Calculations on the aqueous equilibrium [WO2(H3SiO4)2(H2O)2] ⇌ [WO2(H3SiO4)2(OH)]⁻ + H2O + H⁺ (ligand, in any protonation state: silicate) with ωB97M-V/SMD//B3LYP-D4 with no outer waters and a literature proton hydration energy (remark: this method missed its lab check; the method's mean absolute error on like measurements is 4.1 log units) yield an acid ionization constant (pK_a) at 25 °C of 0.9 and a standard reaction Gibbs energy at 25 °C of 5.1 kJ mol⁻¹.

With ωB97M-V/SMD//B3LYP-D4 with 12 explicit outer waters, we obtain for [Au(CH3N5)(OH)(H2O)2]2+ = [Au(CH3N5)(OH)2(H2O)]+ + H+ (aqueous) (ligand, in any protonation state: 5-aminotetrazolate) (remark: this method missed its lab check; the method's mean absolute error on like measurements is 1.6 log units) an acid ionization constant (pK_a) at 25 °C of -1.0 and a standard reaction Gibbs energy at 25 °C of -5.8 kJ mol⁻¹.

Calculations on the reaction [Pt(SO4)(H2O)3](aq) ⇌ [Pt(SO4)(OH)(H2O)2]⁻(aq) + H⁺(aq) (ligand, in any protonation state: sulfate) with ωB97M-V/C-PCM//B3LYP-D4 with no outer waters and a literature proton hydration energy (remark: the same calculation in ωB97M-V/SMD missed its lab check) yield an acid ionization constant (pK_a) at 25 °C of -0.2.

With ωB97M-V/SMD//B3LYP-D4 with 12 explicit outer waters, we obtain for the aqueous equilibrium [Ce(C5H7O2)(H2O)6]³⁺ + H2O ⇌ [Ce(C5H7O2)(OH)(H2O)6]²⁺ + H⁺ (ligand, in any protonation state: acetylacetonate) (remark: this method missed its lab check; the method's mean absolute error on like measurements is 1.6 log units) an acid ionization constant (pK_a) at 25 °C of 2.5 and a standard reaction Gibbs energy at 25 °C of 14.5 kJ mol⁻¹.

Calculations on the formation of [CeF4(OH)(H2O)2]⁻ from aqueous [CeF4(H2O)4] with release of H2O and H⁺ with PBE0-D3(BJ)/SMD//B3LYP-D4 with 12 explicit outer waters (remark: the same calculation in ωB97M-V/SMD missed its lab check; the method's mean absolute error on like measurements is 2.2 log units) yield an acid ionization constant (pK_a) at 25 °C of 4.0.

Calculations on the aqueous equilibrium [Fe(C2O4)(H2O)4] ⇌ [Fe(C2O4)(OH)(H2O)3]⁻ + H⁺ (ligand, in any protonation state: oxalate) with r2SCAN-D4/SMD//B3LYP-D4 with 12 explicit outer waters (remark: the same calculation in ωB97M-V/SMD missed its lab check; the method's mean absolute error on like measurements is 2.6 log units) yield an acid ionization constant (pK_a) at 25 °C of 4.4.

With ωB97M-V/SMD//B3LYP-D4 with no outer waters and a literature proton hydration energy, we obtain for the dissociation of [Ca(HSO4)(H2O)7]⁺ into [Ca(SO4)(H2O)7] and H⁺ in aqueous solution (ligand, in any protonation state: sulfate) (remark: this method missed its lab check; the method's mean absolute error on like measurements is 4.1 log units) an acid ionization constant (pK_a) at 25 °C of 0.3 and a standard reaction Gibbs energy at 25 °C of 1.6 kJ mol⁻¹.

Calculations on H⁺ release from aqueous [Pd(C3H3O4)(H2O)3]⁺ with elimination of H2O to form dissolved [Pd(C3H2O4)(H2O)2] (ligand, in any protonation state: malonate) with r2SCAN-D4/SMD//B3LYP-D4 with 12 explicit outer waters (remark: the same calculation in ωB97M-V/SMD missed its lab check; the method's mean absolute error on like measurements is 2.6 log units) yield an acid ionization constant (pK_a) at 25 °C of -1.4.

Calculations on the aqueous equilibrium [Bi(C2H5NO2)(OH)(H2O)3]²⁺ ⇌ [Bi(C2H4NO2)(OH)(H2O)3]⁺ + H⁺ (ligand, in any protonation state: glycinate) with ωB97M-V/C-PCM//B3LYP-D4 with no outer waters and a literature proton hydration energy (remark: the same calculation in ωB97M-V/SMD missed its lab check) yield an acid ionization constant (pK_a) at 25 °C of -4.2.

Calculations on the solution-phase equilibrium [TaO(H3SiO4)(OH)3(H2O)]⁻ ⇄ [TaO(H2SiO4)(OH)3(H2O)]²⁻ + H⁺ (solvent: water) (ligand, in any protonation state: silicate) with ωB97M-V/SMD//B3LYP-D4 with no outer waters and a literature proton hydration energy (remark: this method missed its lab check; the method's mean absolute error on like measurements is 4.1 log units) yield an acid ionization constant (pK_a) at 25 °C of 12.5 and a standard reaction Gibbs energy at 25 °C of 71.1 kJ mol⁻¹.

Calculations on the reaction [Ru(SO4)(H2O)5](aq) ⇌ [Ru(SO4)(OH)(H2O)4]⁻(aq) + H⁺(aq) (ligand, in any protonation state: sulfate) with ωB97M-V/SMD//B3LYP-D4 with 12 explicit outer waters plus a DLPNO-CCSD(T) correction found without them (remark: the same calculation in ωB97M-V/SMD missed its lab check; the method's mean absolute error on like measurements is 1.9 log units) yield an acid ionization constant (pK_a) at 25 °C of 9.5.

With ωB97M-V/C-PCM//B3LYP-D4 with no outer waters and a literature proton hydration energy, we obtain for the acid–base equilibrium [Rh(NH3)(H2O)5]³⁺ ⇌ H⁺ + [Rh(NH3)(OH)(H2O)4]²⁺ in aqueous medium (remark: the same calculation in ωB97M-V/SMD missed its lab check) an acid ionization constant (pK_a) at 25 °C of -11.9.